Computed values

Crystal  Space group  Case  Functional  Result
Ga2AlTe3  C2/m  -  r2SCAN+D4  rigidity modulus 13 GPa; Young modulus 32 GPa
AuGeTe  Pmn21  -  r2SCAN+rVV10  density ρ 8.60 g cm⁻³; energy relative to competing phases 38 meV atom⁻¹; cohesive energy Ec 3.48 eV atom⁻¹; DOS at EF 0.31 per eV per atom
Pa3Te  Pm-3m  -  r²SCAN  ΔEf -0.41 eV atom⁻¹
pyrochlore yttrium pyrogermanate  Fd-3m  -  r2SCAN+U  high-frequency relative permittivity 4.08; lowest zone-centre optical mode frequency 84 cm-1; highest zone-centre phonon wavenumber with the longitudinal-optical (LO) correction 753 cm-1; refractive index for light polarised along the slowest principal axis 2.02; mean wavenumber of the polar vibrational modes 235 cm-1
Ag3HfTe4  P-43m  -  r²SCAN  rigidity modulus 4 GPa; Young modulus 10 GPa
TiV3Zn2C2  P3m1  -  r²SCAN  rigidity modulus 104 GPa; Young modulus 256 GPa
Cu3In  Pmmn  (010)-oriented surface  r²SCAN  work function Φ 4.36 eV
La3InO6  Cmc21  -  AMSET without the carriers' screening of phonons (r2SCAN's bands fitted to HSE06's, with spin-orbit coupling)  fraction of electron scattering due to polar phonons in the pure crystal at 900 K 99 %; AMSET n-type PF_best/PF_worst at 900 K and the optimal doping for the best axis 1.2; AMSET power factor at 900 K and optimal electron doping along the most favourable axis 1.9 μW/(cm K²); n-type electrical conductivity from AMSET at a carrier density of 10¹⁹ cm⁻³ and T = 900 K 7 S/cm; electron drift mobility μ computed using AMSET at a carrier density of 10¹⁹ cm⁻³ and 900 K 5 cm² V⁻¹ s⁻¹
RbNaTa2O6  Amm2  -  r2SCAN+rVV10  average volume per atom 12.6 Å^3/atom
Ta6RhAu  Pm-3  -  r2SCAN, intrinsic part, bands filled at 300 K  r²SCAN intrinsic SHC for a spin current polarized along its flow direction 52 ħ/e S/cm; intrinsic spin Hall conductivity calculated with r²SCAN -234 ħ/e S/cm
YAlC  Cmcm  -  r2SCAN with the coupling to phonons  r2SCAN Sommerfeld coefficient 1.01 mJ/(mol K²)
Zr4GeSi3  P21/m  -  r²SCAN  bulk modulus K 145 GPa
In7Ge2  P-31m  -  r2SCAN, with independent particles  k (film, λ = 248 nm) 2.64; film n at 248 nm 0.24
Cd2TeSe  R3m  -  r2SCAN+rVV10  average volume per atom 31.4 Å^3/atom
Ca3MoO6  Cmc21  -  r2SCAN, of the electrons alone, at long wavelengths  optical anisotropy Δn 0.058; refractive index n 1.819
CaBi2Se4  R-3m  -  HSE  calculated VBM–CBM gap 1.19 eV
W5Si3N  P63/mcm  (10-12) surface  r²SCAN  work function Φ 4.45 eV
CaMnB2O5  P21/c  -  r2SCAN+U  largest site-resolved magnetic moment 4.25 Bohr magnetons; Js 0.00 T; energy of the lowest non-ferromagnetic order relative to the ferromagnetic state -21 meV per magnetic atom
Li2AgAl  F-43m  -  r²SCAN  magnetic moment 0.00 μB per atom
Tm2CdGe2  P4/mbm  (201)-oriented surface  r²SCAN  surface energy 1.16 J/m²
Sr2Al  C2/m  -  optB86b-vdW  magnetic moment 0.00 μB per atom
Mg3Pd4Au  Pmmm  -  r²SCAN  bulk modulus K 122 GPa
MgFeC2  Amm2  -  r²SCAN  magnetic moment 0.00 μB per atom
Ba3CrS5  P63/mcm  (11-22) surface  r²SCAN  surface energy 0.50 J/m²